## amorphous In-Zn oxide (In:Zn = 1:1), O atom (neighbours Zn at 1.97 Å (which has 4 O), In at 2.17 Å (6 O), In at 2.17 Å (6 O), In at 2.22 Å (5 O)), defect-free, quenched sample 3, 1 eV broadening, energy scale calibrated to ZnO's measured peak
r2SCAN with a full core hole results
remark: not checked against measurements; a learned potential made the glass
oxygen K-edge photoabsorption cross section at peak 1 of 2: 0.93 Mb
O K-edge absorption cross section at the 2nd of 2 peaks: 0.81 Mb

## amorphous oxide with a metal composition of In:Ga:Zn = 1:2:1, O atom (neighbours Ga at 1.82 Å (which has 4 O), Zn at 2.01 Å (5 O), In at 2.10 Å (6 O)), defect-free, quenched sample 3, 1 eV broadening, energy scale calibrated to ZnO's measured peak
r2SCAN with a full core hole results
remark: not checked against measurements; a learned potential made the glass
oxygen K-edge photoabsorption cross section at peak 1 of 3: 0.85 Mb
O K-edge absorption cross section at the 2nd of 3 peaks: 0.87 Mb
O K-edge absorption cross section at the 3rd of 3 peaks: 0.81 Mb

## amorphous InGaZnO4, mean spectrum of 8 random O atoms, defect-free, quenched sample 6, 1 eV broadening, energy scale calibrated to ZnO's measured peak
LAK with a full core hole on r2SCAN geometries results
remark: not checked against measurements; a learned potential made the glass
O K-edge peak absorption cross section (single peak): 1.01 Mb

## amorphous In-Ga-Zn oxide (In:Ga:Zn = 3:1:2), O atom (neighbours Zn at 1.88 Å (which has 4 O), Zn at 1.91 Å (4 O), In at 2.14 Å (6 O)), defect-free, quenched sample 2, 1 eV broadening, energy scale calibrated to ZnO's measured peak
r2SCAN with half a core hole results
remark: not checked against measurements; a learned potential made the glass
oxygen K-edge photoabsorption cross section at peak 1 of 4: 1.19 Mb
O K-edge absorption cross section at the 2nd of 4 peaks: 0.95 Mb
O K-edge absorption cross section at the 3rd of 4 peaks: 0.75 Mb
O K-edge NEXAFS peak height (absolute cross section, 4th of 4 peaks): 0.49 Mb

## amorphous oxide with a metal composition of In:Ga:Zn = 1:3:2, O atom (neighbours Ga at 1.90 Å (which has 3 O), Ga at 1.91 Å (4 O), Zn at 2.17 Å (5 O), In at 2.19 Å (5 O); 2.96 Å from the defect) at an O vacancy (charge 0; the missing O was bonded to 1 In and 2 Ga; nearest metals Ga at 1.5 Å, Ga at 1.6 Å, In at 2.7 Å, Zn at 3.3 Å and In at 3.5 Å), 1 eV broadening, energy scale calibrated to ZnO's measured peak
r2SCAN with half a core hole results
remark: not checked against measurements; a learned potential made the glass
oxygen K-edge photoabsorption cross section at peak 1 of 3: 0.98 Mb
O K-edge absorption cross section at the 2nd of 3 peaks: 1.38 Mb
O K-edge absorption cross section at the 3rd of 3 peaks: 0.43 Mb

## amorphous oxide with a metal composition of In:Ga:Zn = 2:1:1, O atom (of a hydroxyl; neighbours In at 2.18 Å (which has 5 O), In at 2.28 Å (6 O), In at 2.38 Å (5 O); H at 0.977 Å; 0.98 Å from the defect) at interstitial H (charge +1; as a hydroxyl; nearest metals In at 2.6 Å, Ga at 2.6 Å, In at 2.7 Å, Ga at 2.8 Å and In at 2.8 Å), 1 eV broadening, energy scale calibrated to ZnO's measured peak
r2SCAN with half a core hole results
remark: not checked against measurements; a learned potential made the glass
oxygen K-edge photoabsorption cross section at peak 1 of 4: 0.96 Mb
O K-edge absorption cross section at the 2nd of 4 peaks: 1.13 Mb
O K-edge absorption cross section at the 3rd of 4 peaks: 1.17 Mb
O K-edge NEXAFS peak height (absolute cross section, 4th of 4 peaks): 0.53 Mb

## amorphous In-Zn-O with In:Zn = 1:3, O atom (neighbours Zn at 1.90 Å (which has 4 O), Zn at 2.04 Å (5 O), In at 2.09 Å (5 O), Zn at 2.22 Å (5 O)), defect-free, quenched sample 2, 1 eV broadening, energy scale calibrated to ZnO's measured peak
r2SCAN with half a core hole results
remark: not checked against measurements; a learned potential made the glass
oxygen K-edge photoabsorption cross section at peak 1 of 2: 1.09 Mb
O K-edge absorption cross section at the 2nd of 2 peaks: 0.92 Mb

## amorphous oxide with a metal composition of In:Ga:Zn = 1:1:4, O atom (neighbours Ga at 1.85 Å (which has 4 O), Zn at 1.99 Å (4 O), Zn at 2.06 Å (4 O), Zn at 2.40 Å (4 O); 2.82 Å from the defect) at an O vacancy (charge 0; the missing O was bonded to 2 Ga and 1 Zn; nearest metals Ga at 1.4 Å, Ga at 1.6 Å, Zn at 1.7 Å, Ga at 3.1 Å and Ga at 3.5 Å), 1 eV broadening, energy scale calibrated to ZnO's measured peak
r2SCAN with half a core hole results
remark: not checked against measurements; a learned potential made the glass
oxygen K-edge photoabsorption cross section at peak 1 of 4: 1.10 Mb
O K-edge absorption cross section at the 2nd of 4 peaks: 1.26 Mb
O K-edge absorption cross section at the 3rd of 4 peaks: 0.63 Mb
O K-edge NEXAFS peak height (absolute cross section, 4th of 4 peaks): 0.60 Mb

## amorphous oxide with a metal composition of In:Ga:Zn = 1:1:2, O atom (neighbours Ga at 1.80 Å (which has 4 O), Zn at 1.92 Å (4 O), In at 2.08 Å (5 O)), defect-free, quenched sample 2, 1 eV broadening, energy scale calibrated to ZnO's measured peak
r2SCAN with half a core hole results
remark: not checked against measurements; a learned potential made the glass
O K-edge peak absorption cross section (single peak): 1.36 Mb

## amorphous In-Ga oxide (In:Ga = 1:1), O atom (neighbours Ga at 1.82 Å (which has 4 O), In at 2.03 Å (6 O), In at 2.16 Å (6 O)), defect-free, quenched sample 4, 1 eV broadening, energy scale calibrated to ZnO's measured peak
r2SCAN with a full core hole results
remark: not checked against measurements; a learned potential made the glass
oxygen K-edge photoabsorption cross section at peak 1 of 4: 0.93 Mb
O K-edge absorption cross section at the 2nd of 4 peaks: 0.82 Mb
O K-edge absorption cross section at the 3rd of 4 peaks: 0.67 Mb
O K-edge NEXAFS peak height (absolute cross section, 4th of 4 peaks): 0.32 Mb

## amorphous oxide with a metal composition of In:Ga:Zn = 5:1:6, mean spectrum of 8 random O atoms, defect-free, quenched sample 3, 1 eV broadening, energy scale calibrated to ZnO's measured peak
r2SCAN with a full core hole results
remark: not checked against measurements; a learned potential made the glass
O K-edge peak absorption cross section (single peak): 0.91 Mb

## amorphous oxide with a metal composition of In:Ga:Zn = 4:1:1, O atom (neighbours Ga at 1.84 Å (which has 4 O), Zn at 1.87 Å (4 O), In at 2.15 Å (5 O)), defect-free, quenched sample 4, 1 eV broadening, energy scale calibrated to ZnO's measured peak
r2SCAN with half a core hole results
remark: not checked against measurements; a learned potential made the glass
oxygen K-edge photoabsorption cross section at peak 1 of 4: 0.99 Mb
O K-edge absorption cross section at the 2nd of 4 peaks: 0.96 Mb
O K-edge absorption cross section at the 3rd of 4 peaks: 0.93 Mb
O K-edge NEXAFS peak height (absolute cross section, 4th of 4 peaks): 0.55 Mb

## amorphous In-Ga-O with In:Ga = 3:1, O atom (neighbours Ga at 1.88 Å (which has 4 O), Ga at 1.94 Å (5 O), In at 2.12 Å (5 O); 2.93 Å from the defect) at an O vacancy (charge 0; the missing O was bonded to 3 In and 1 Ga; nearest metals Ga at 1.6 Å, In at 1.9 Å, In at 2.4 Å, In at 2.5 Å and In at 3.7 Å), 1 eV broadening, energy scale calibrated to ZnO's measured peak
LAK with a full core hole on r2SCAN geometries results
remark: not checked against measurements; a learned potential made the glass
oxygen K-edge photoabsorption cross section at peak 1 of 5: 0.80 Mb
O K-edge absorption cross section at the 2nd of 5 peaks: 0.74 Mb
O K-edge absorption cross section at the 3rd of 5 peaks: 0.67 Mb
O K-edge NEXAFS peak height (absolute cross section, 4th of 5 peaks): 0.60 Mb
O K-edge NEXAFS peak height (absolute cross section, 5th of 5 peaks): 0.65 Mb

## amorphous oxide with a metal composition of In:Ga:Zn = 1:3:6, O atom (neighbours Ga at 1.87 Å (which has 4 O), Zn at 1.96 Å (4 O), In at 2.17 Å (6 O), Zn at 2.24 Å (5 O)), defect-free, quenched sample 3, 1 eV broadening, energy scale calibrated to ZnO's measured peak
r2SCAN with a full core hole results
remark: not checked against measurements; a learned potential made the glass
oxygen K-edge photoabsorption cross section at peak 1 of 2: 1.15 Mb
O K-edge absorption cross section at the 2nd of 2 peaks: 0.86 Mb

## non-crystalline Ga2O3, O atom (neighbours Ga at 1.88 Å (which has 5 O), Ga at 1.92 Å (5 O), Ga at 1.96 Å (5 O)), defect-free, quenched sample 4, 1 eV broadening, energy scale calibrated to ZnO's measured peak
LAK with a full core hole on r2SCAN geometries results
remark: not checked against measurements; a learned potential made the glass
oxygen K-edge photoabsorption cross section at peak 1 of 2: 1.13 Mb
O K-edge absorption cross section at the 2nd of 2 peaks: 0.77 Mb

## amorphous oxide with a metal composition of In:Ga:Zn = 5:1:3, O atom (of a hydroxyl; neighbours In at 2.21 Å (which has 6 O), In at 2.33 Å (6 O), In at 2.44 Å (5 O); H at 1.005 Å; 1.01 Å from the defect) at interstitial H (charge +1; as a hydroxyl; nearest metals In at 2.5 Å, In at 2.6 Å, In at 2.7 Å, In at 2.7 Å and In at 3.0 Å), 1 eV broadening, energy scale calibrated to ZnO's measured peak
r2SCAN with a full core hole results
remark: not checked against measurements; a learned potential made the glass
oxygen K-edge photoabsorption cross section at peak 1 of 2: 0.93 Mb
O K-edge absorption cross section at the 2nd of 2 peaks: 1.47 Mb